Computed values

(11-20) SnSi5 surface in P3m1, trigonal, 5.9-Å-thick slab passivated with hydrogen / PET-OMat-S (machine-learned potential) / γ (relative to bulk and molecular H2) 0.029 J/m^2
zinc-blende SnC in F-43m, (110) surface, 8.9 Å film, hydrogen-capped / MACE-MPA-0 (machine-learned potential) / γ (relative to bulk and molecular H2) -0.625 J/m^2
(0001) lonsdaleite-type Sn surface, 15.1-Å-thick slab passivated with hydrogen / PBEsol / γ (relative to bulk and molecular H2) 0.374 J/m^2
(110) zincblende Si0.5Ge0.5 surface, 7.9-Å-thick slab passivated with hydrogen / PBE+D2 (remark: doubtful: it includes the strain energy of another functional's geometry) / γ (relative to bulk and molecular H2) 0.399 J/m^2
(0001) 4H-Ge surface, 19.7-Å-thick slab passivated with hydrogen / vdW-DF-C09 (remark: doubtful: it includes the strain energy of another functional's geometry) / γ (relative to bulk and molecular H2) 0.332 J/m^2
(010) SnSiGe surface in Cm, monoclinic, 8.4-Å-thick slab passivated with hydrogen / PET-MAD-S 1.6 (machine-learned potential) / γ (relative to bulk and molecular H2) 0.378 J/m^2
(110) 3C-SiC surface, 6.2-Å-thick slab passivated with hydrogen / PBE (remark: doubtful: it includes the strain energy of another functional's geometry) / γ (relative to bulk and molecular H2) -0.074 J/m^2
(001) Si surface, 5.4-Å-thick slab passivated with hydrogen / PW91 (remark: doubtful: it includes the strain energy of another functional's geometry) / γ (relative to bulk and molecular H2) 0.464 J/m^2
Sn2GeSi in R3m, (11-20) surface, 8.7 Å film, hydrogen-capped / PBE / γ (relative to bulk and molecular H2) 0.348 J/m^2
(100) Si3GeSn2 surface in Imm2, orthorhombic, 4.1-Å-thick slab passivated with hydrogen / PBEsol / γ (relative to bulk and molecular H2) 0.236 J/m^2
C in R-3, (10-11) surface, 3.9 Å film, hydrogen-capped / PBE (remark: doubtful: it includes the strain energy of another functional's geometry) / γ (relative to bulk and molecular H2) -1.595 J/m^2
(100) ordered Sn0.25Si0.25Ge0.5 surface in Pmn2_1, orthorhombic, 8.2-Å-thick slab passivated with hydrogen / r2SCAN / γ (relative to bulk and molecular H2) 0.281 J/m^2
(11-20) ordered Ge0.25Si0.75 surface in P3m1, trigonal, 7.8-Å-thick slab passivated with hydrogen / PBE / γ (relative to bulk and molecular H2) 0.178 J/m^2
(11-20) GeSi2 surface in P3m1, trigonal, 3.9-Å-thick slab passivated with hydrogen / r2SCAN / γ (relative to bulk and molecular H2) 0.182 J/m^2
(11-20) ordered Sn0.25Si0.75 surface in P3m1, trigonal, 8.1-Å-thick slab passivated with hydrogen / LDA (remark: doubtful: it includes the strain energy of another functional's geometry) / γ (relative to bulk and molecular H2) 0.004 J/m^2
(100) Ge5Si surface in Imm2, orthorhombic, 4.0-Å-thick slab passivated with hydrogen / PET-OMAD-S (machine-learned potential) / γ (relative to bulk and molecular H2) 0.280 J/m^2
GeSi5 in P3m1, (11-20) surface, 3.9 Å film, hydrogen-capped / PET-OMAD-S (machine-learned potential) / γ (relative to bulk and molecular H2) 0.160 J/m^2
(11-20) ordered Si0.5Sn0.5 surface in P3m1, trigonal, 6.4-Å-thick slab passivated with hydrogen / LDA (remark: doubtful: it includes the strain energy of another functional's geometry) / γ (relative to bulk and molecular H2) -0.002 J/m^2
(10-10) ordered Sn0.5Ge0.5 surface in P-3m1, trigonal, 7.6-Å-thick slab passivated with hydrogen / PET-MAD-S 1.6 (machine-learned potential) / γ (relative to bulk and molecular H2) 0.322 J/m^2
Si3Ge2Sn in Imm2, (010) surface, 8.1 Å film, hydrogen-capped / PBE (remark: doubtful: it includes the strain energy of another functional's geometry) / γ (relative to bulk and molecular H2) 0.206 J/m^2
(11-20) ordered Si0.25Ge0.75 surface in P3m1, trigonal, 8.0-Å-thick slab passivated with hydrogen / r2SCAN (remark: doubtful: it includes the strain energy of another functional's geometry) / γ (relative to bulk and molecular H2) 0.297 J/m^2
(11-20) SnSi2Ge3 surface in P3m1, trigonal, 6.1-Å-thick slab passivated with hydrogen / LDA (remark: doubtful: it includes the strain energy of another functional's geometry) / γ (relative to bulk and molecular H2) 0.081 J/m^2
(001) ordered Ge0.8Si0.2 surface in C2/m, monoclinic, 5.5-Å-thick slab passivated with hydrogen / PBE / γ (relative to bulk and molecular H2) 0.517 J/m^2
(100) SnSi2 surface in I-4m2, tetragonal, 8.3-Å-thick slab passivated with hydrogen / RPBE (remark: doubtful: it includes the strain energy of another functional's geometry) / γ (relative to bulk and molecular H2) 0.181 J/m^2